We ran r2SCAN with HSE06 band edges on Si at an interstitial site (Si_{i}) in c-BN (growth conditions chosen to minimise the dopant's formation energy, Si chemical potential 0 eV referenced to the element) (remark: a lower state may be missing; the guest may have taken a host atom's site; not converged with the cell's size; not checked against measurements) and found that its defect formation energy of the -1 charge state for E_F at the valence band edge is 18.86 eV.
We ran r2SCAN+rVV10 with HSE06 band edges + a hydrogenic model with r2SCAN's band mass on an Er dopant on a Ge site in triclinic Ge₄SeS₃ [P-1] (an ordered alloy, on the 2i site with 3 S neighbours at a mean 2.44 Å, in the growth that favours it most, with chemical potentials relative to the elements of -5.03 eV for Er and 0 eV for Ge) (remark: the guest's 4f shell is frozen; not checked against measurements) and found that its defect formation energy of the 0 charge state for E_F at the valence band edge is 2.04 eV.
When Pd at an interstitial site (Pd_{i}) in InAl3As4 [P-43m] (ordered phase of the alloy, optimal growth conditions for incorporation, Pd chemical potential -0.75 eV relative to its elemental reference) is calculated with r2SCAN with HSE06 band edges (remark: a lower state may be missing; not converged with the cell's size; the defect may not keep this charge in a larger cell; not checked against measurements), the defect formation energy of the +2 charge state for E_F at the valence band edge is 1.52 eV.
When Sb at the Mg position (Sb_{Mg}) in MgZn3Se4 [P-43m] (ordered structure, atoms exchanged with the bulk elements) is calculated with hybrid DFT (HSE06) (remark: not checked against measurements), the defect formation energy of the -1 charge state for E_F at the valence band edge is 7.12 eV.
We ran r2SCAN with HSE06 band edges on Y at the Ti position (Y_{Ti}) in anatase TiO2 (growth conditions chosen to minimise the dopant's formation energy, chemical potentials of -8.46 eV (Y) and -7.8 eV (Ti) referenced to the elements) (remark: not checked against measurements) and found that its defect formation energy of the +2 charge state for E_F at the valence band edge is 1.50 eV, its defect formation energy of the +1 charge state for E_F at the valence band edge is 2.13 eV and its defect formation energy of the 0 charge state for E_F at the valence band edge is 3.05 eV.
We ran r2SCAN with HSE06 band edges on Gd on Al's site in GaAl3P4 [P-43m] (an ordered alloy, in the growth that favours it most, with chemical potentials relative to the elements of -2.64 eV for Gd and -0.44 eV for Al) (remark: the guest's 4f shell is frozen; not checked against measurements) and found that its defect formation energy of the 0 charge state for E_F at the valence band edge is 2.45 eV and its ΔH_f (E_F = E_VBM + E_g/2) is 2.45 eV.
We ran r2SCAN+rVV10 with HSE06 band edges on Pd at an interstitial site (Pd_{i}) in In4AsP3 [P-43m] (ordered phase of the alloy, optimal growth conditions for incorporation, Pd chemical potential -0.83 eV relative to its elemental reference) (remark: a lower state may be missing; the defect may not keep this charge in a larger cell; not checked against measurements) and found that its defect formation energy of the +2 charge state for E_F at the valence band edge is 1.68 eV.
When Ba at the Al position (Ba_{Al}) in CuAu-ordered GaAlAs2 (ordered alloy, under the most favorable growth conditions for the defect, Δμ_Ba = -2.64 eV and Δμ_Al = -1.1 eV relative to the elemental phases) is calculated with r2SCAN with HSE06 band edges (remark: not converged with the cell's size; not checked against measurements), the defect formation energy of the -1 charge state for E_F at the valence band edge is 4.38 eV and the ΔH_f (E_F = E_VBM + E_g/2) is 3.46 eV.
We ran r2SCAN+rVV10 with HSE06 band edges + a hydrogenic model with r2SCAN's band mass on Br on Te's site in rhombohedral Sb2Te3 [R-3m] (on the 3a site with 6 Sb neighbours at a mean 3.17 Å, in the growth that favours it most, with chemical potentials relative to the elements of -1.08 eV for Br and -0.22 eV for Te) (remark: an unsure finite-size correction; not checked against measurements) and found that its defect formation energy of the 0 charge state for E_F at the valence band edge is 0.70 eV.
When Pd at the In position (Pd_{In}) in wurtzite InN [P6_3mc] (μ_Pd − μ_Pd(elemental) = -1.53 eV, μ_In − μ_In(elemental) = 0 eV) is calculated with r2SCAN with HSE06 band edges (remark: an unsure finite-size correction; not checked against measurements), the defect formation energy of the +1 charge state for E_F at the valence band edge is 4.66 eV, the defect formation energy of the 0 charge state for E_F at the valence band edge is 5.32 eV and the defect formation energy of the -1 charge state for E_F at the valence band edge is 6.97 eV.
When P at the Zn position (P_{Zn}) in MgZnSe2 [P-4m2] (ordered alloy, under the most favorable growth conditions for the defect, Δμ_P = 0 eV and Δμ_Zn = -1.31 eV relative to the elemental phases) is calculated with r2SCAN+rVV10 with HSE06 band edges (remark: an unsure finite-size correction; not checked against measurements), the defect formation energy of the +3 charge state for E_F at the valence band edge is -0.06 eV and the defect formation energy of the -3 charge state for E_F at the valence band edge is 10.88 eV.
We ran r2SCAN+rVV10 with HSE06 band edges on W at the Sb position (W_{Sb}) in BiSbTe3 [P2/m] (ordered alloy, under the most favorable growth conditions for the defect, Δμ_W = 0 eV and Δμ_Sb = -0.08 eV relative to the elemental phases) (remark: an unsure finite-size correction; a lower state may be missing; not checked against measurements) and found that its defect formation energy of the -1 charge state for E_F at the valence band edge is 2.93 eV.
When Be on As's site in monoclinic As2Se3 [P21/c] (on the 4e site with 3 Se neighbours at a mean 2.42 Å, in the growth that favours it most, with chemical potentials relative to the elements of -1.88 eV for Be and -0.34 eV for As) is calculated with r2SCAN+rVV10 with HSE06 band edges (remark: not checked against measurements), the defect formation energy of the +3 charge state for E_F at the valence band edge is 1.44 eV, the defect formation energy of the +1 charge state for E_F at the valence band edge is 1.28 eV, the defect formation energy of the 0 charge state for E_F at the valence band edge is 1.59 eV, the defect formation energy of the -1 charge state for E_F at the valence band edge is 2.01 eV and the ΔH_f (E_F = E_VBM + E_g/2) is 1.01 eV.
We ran r2SCAN with HSE06 band edges on Ir at the Al position (Ir_{Al}) in GaAl7N8 [Cm] (chemically ordered alloy, 4b position with a first shell of 4 N at a mean radius of 1.89 Å, growth most favourable to this defect, μ − μ_element = -0.98 eV for Ir and -2.23 eV for Al) (remark: an unsure finite-size correction; not checked against measurements) and found that its defect formation energy of the +3 charge state for E_F at the valence band edge is 2.76 eV, its defect formation energy of the -3 charge state for E_F at the valence band edge is 19.21 eV and its defect formation energy of the -4 charge state for E_F at the valence band edge is 24.82 eV.
When Gd at the Ta position (Gd_{Ta}) in LiNbO3-type LiTaO3 (growth conditions chosen to minimise the dopant's formation energy, chemical potentials of -8.28 eV (Gd) and -8.51 eV (Ta) referenced to the elements) is calculated with r2SCAN with HSE06 band edges + a polaron self-interaction correction (remark: the guest's 4f shell is frozen; not checked against measurements), the defect formation energy of the -1 charge state for E_F at the valence band edge is 5.95 eV.
We ran hybrid DFT (HSE06) on P at the O position (P_{O}) in HfZrO4 [Cmmm] (Wyckoff 4g, CN = 1 (Hf) + 2 (Zr), ⟨d⟩ = 2.10 Å, μ = μ(pure element) for each species) (remark: an unsure finite-size correction; not checked against measurements) and found that its defect formation energy of the +7 charge state for E_F at the valence band edge is -12.54 eV.
We ran r2SCAN+rVV10 with HSE06 band edges on K at an interstitial site (K_{i}) in In3AlAs4 [P-43m] (ordered phase of the alloy, optimal growth conditions for incorporation, K chemical potential -0.99 eV relative to its elemental reference) (remark: a lower state may be missing; not checked against measurements) and found that its defect formation energy of the +1 charge state for E_F at the valence band edge is 1.38 eV and its ΔH_f (E_F = E_VBM + E_g/2) is 1.90 eV.
When As at an interstitial site (As_{i}) in inverse spinel Zn2SnO4 [P4_122] (growth conditions chosen to minimise the dopant's formation energy, As chemical potential 0 eV referenced to the element) is calculated with r2SCAN with HSE06 band edges (remark: a lower state may be missing; not checked against measurements), the defect formation energy of the +2 charge state for E_F at the valence band edge is -0.48 eV and the defect formation energy of the +1 charge state for E_F at the valence band edge is 2.09 eV.
We ran r2SCAN with HSE06 band edges on K at the Al position (K_{Al}) in ScAl7N8 [Cm] (ordered alloy, 2a site coordinated by 4 N at an average distance of 1.91 Å, under the growth conditions most favorable for this defect, Δμ_K = 0 eV and Δμ_Al = -2.23 eV relative to the elemental phases) (remark: a lower state may be missing; the host itself is unstable; the chemical potentials are unsure; not converged with the cell's size; not checked against measurements) and found that its defect formation energy of the -2 charge state for E_F at the valence band edge is 10.31 eV and its ΔH_f (E_F = E_VBM + E_g/2) is 4.97 eV.
We ran r2SCAN with HSE06 band edges on Pt at an interstitial site (Pt_{i}) in orthorhombic perovskite PbZrO3 [Pbam] (growth conditions chosen to minimise the dopant's formation energy, Pt chemical potential 0 eV referenced to the element) (remark: a lower state may be missing; not checked against measurements) and found that its defect formation energy of the -2 charge state for E_F at the valence band edge is 8.89 eV, its defect formation energy of the -3 charge state for E_F at the valence band edge is 12.62 eV, its defect formation energy of the -4 charge state for E_F at the valence band edge is 15.83 eV and its ΔH_f (E_F = E_VBM + E_g/2) is 2.51 eV.
When N at an interstitial site (N_{i}) in 2H-MoTe2 (growth conditions chosen to minimise the dopant's formation energy, N chemical potential -1.03 eV referenced to the element) is calculated with r2SCAN+rVV10 with HSE06 band edges (remark: a lower state may be missing; the defect may not keep this charge in a larger cell; not checked against measurements), the defect formation energy of the +3 charge state for E_F at the valence band edge is 3.15 eV.
When Re on Cd's site in wurtzite CdSe [P63mc] (with chemical potentials relative to the elements of 0 eV for Re and 0 eV for Cd) is calculated with r2SCAN+rVV10 with HSE06 band edges (remark: the defect may not keep this charge in a larger cell; an unsure finite-size correction; not checked against measurements), the defect formation energy of the +4 charge state for E_F at the valence band edge is 2.95 eV.
We ran hybrid DFT (HSE06) on Ti at an interstitial site (Ti_{i}) in cristobalite-like GeSe2 [I-42d] (atoms exchanged with reservoirs of the pure elements) (remark: a lower state may be missing; a hybrid suits this metal reservoir poorly; not checked against measurements) and found that its defect formation energy of the -3 charge state for E_F at the valence band edge is 5.62 eV.
When W at an interstitial site (W_{i}) in InAl3P4 [P-43m] (ordered phase of the alloy, optimal growth conditions for incorporation, W chemical potential -0.09 eV relative to its elemental reference) is calculated with r2SCAN with HSE06 band edges (remark: a lower state may be missing; not checked against measurements), the defect formation energy of the +2 charge state for E_F at the valence band edge is 2.47 eV, the defect formation energy of the +1 charge state for E_F at the valence band edge is 3.25 eV, the defect formation energy of the 0 charge state for E_F at the valence band edge is 4.57 eV, the defect formation energy of the -2 charge state for E_F at the valence band edge is 10.34 eV and the ΔH_f (E_F = E_VBM + E_g/2) is 4.45 eV.